First-principles data

formula; functional; remark; result
CH3CH2CH2CH* → CH3CH2CH2C* + H* on Ni(111); harmonic transition-state theory on rev-vdW-DF2; this method missed its lab check on barriers; "log10 k_fwd (s⁻¹) at 200 °C 12.4; log10 k_fwd (s⁻¹) at 300 °C 12.6; log10 k_fwd (s⁻¹) at 400 °C 12.7; log10 of the reverse rate coefficient in s⁻¹ per surface site at 300 °C, for unit coverages of the reacting species 6.5"
BHF2* → BF2* + H* on Mo(111); harmonic transition-state theory on r2SCAN+rVV10//rev-vdW-DF2; "the same calculation in rev-vdW-DF2 missed its lab check on barriers; no saddle was found on the path"; "log10 k_fwd (s⁻¹) at 200 °C 13.0; log10 k_fwd (s⁻¹) at 300 °C 13.1; log10 k_fwd (s⁻¹) at 400 °C 13.1; log10 of the reverse rate coefficient in s⁻¹ per surface site at 300 °C, for unit coverages of the reacting species 10.3; log10 of the reaction probability per gas-surface collision at 300 °C 0.0"
the reaction TiBr4* + Si* → TiBr3* + SiBr* on Si-terminated C49-TiSi2(021) (axes a < c < b); harmonic transition-state theory on rev-vdW-DF2; "this method missed its lab check on barriers; the path may rise further; only an estimate, as no saddle converged"; "log10 of the forward rate coefficient in s⁻¹ per surface site at 200 °C, for unit coverages of the reactants 10.3; log10 of the forward rate coefficient in s⁻¹ per surface site at 300 °C, for unit coverages of the reactants 10.6; log10 of the forward rate coefficient in s⁻¹ per surface site at 400 °C, for unit coverages of the reactants 10.8"
the reaction CH2C(C)CH* → CH2C(C)C* + H* on Ru(0001); harmonic transition-state theory on optB88-vdW//rev-vdW-DF2; the same calculation in rev-vdW-DF2 missed its lab check on barriers; "log10 k_fwd (s⁻¹) at 200 °C 5.5; log10 k_fwd (s⁻¹) at 300 °C 6.8; log10 k_fwd (s⁻¹) at 400 °C 7.8; log10 of the reverse rate coefficient in s⁻¹ per surface site at 300 °C, for unit coverages of the reacting species 8.5"